DFT results

transition-state theory on rev-vdW-DF2//r2SCAN+rVV10 gives the reaction O-H* + Fe(iPr-amd)2 → O-Fe(iPr-amd)* + HiPr-amd (first ligand exchange; iPr-amd = N,N'-diisopropylacetamidinato) on α-cristobalite SiO2(101) with 4.9 single Si-OH groups per nm² (1.63 nm² simulation cell) (remark: r2SCAN+rVV10 missed its lab check on barriers; the products lie above the transition state) a log10 of the rate constant in s⁻¹ from the adsorbed state at 100 °C of 10.1, a log10 of the rate constant in s⁻¹ from the adsorbed state at 200 °C of 10.6, a log10 of the rate constant in s⁻¹ from the adsorbed state at 300 °C of 10.9 and a log10 of the rate constant in s⁻¹ from the adsorbed state at 400 °C of 11.2.

transition-state theory on r2SCAN+rVV10 predicts that the reaction F* + H* → HF(g) (recombinative desorption) at the two atoms of one dimer (Ge-F and Ge-H) on otherwise Cl-covered Ge(001)-2×1 (2.56 nm² cell) (remark: this method missed its lab check on barriers) has a log10(k/s⁻¹) at 300 °C of -1.4, a log10(k/s⁻¹) at 400 °C of 0.7 and a log10(k/s⁻¹) at 500 °C of 2.4.

transition-state theory on HSE06-D3(BJ)//r2SCAN+rVV10 gives the reaction N-H* + Al(iBu)3 → N-Al(iBu)2* + isobutane (first ligand exchange) on β-Si3N4(0001) with 6.0 NH2 and 6.0 NH per nm² (1.50 nm² cell) (remark: r2SCAN+rVV10 missed its lab check on barriers) a log10 of the rate constant (s⁻¹) for reaction from the adsorbed state at 100 °C of -4.1, a log10 of the rate constant (s⁻¹) for reaction from the adsorbed state at 200 °C of -0.6, a log10 of the rate constant (s⁻¹) for reaction from the adsorbed state at 300 °C of 1.7 and a log10 of the rate constant (s⁻¹) for reaction from the adsorbed state at 400 °C of 3.3.

transition-state theory on HSE06-D3(BJ)//r2SCAN+rVV10 with a ωB97M-V cluster correction gives the etch step Cl(g) → Cl (on the site's own Si), with the surface's Ge-Si parted (the first reaction of Cl• near the Si-Si back bond of (*Ge)(*Si)SiCl2; once the site has reacted with 1 Cl2; Ge in place of one of the site's Si neighbours) on silicon (100) surface in the 2×1 reconstruction with one chlorine atom at each end of every dimer (lateral cell size: 1.18 nm²) (remark: r2SCAN+rVV10 missed its lab check on barriers; another bond may react more easily; includes the strain of a crowded layer; its electronic state is in doubt; semilocal DFT tends to lower or remove radicals' barriers) a log10 of the rate constant in s⁻¹ for reaction from the adsorbed state at 25 °C of 10.9 and a log10 of the rate constant in s⁻¹ for reaction from the adsorbed state at 250 °C of 11.4.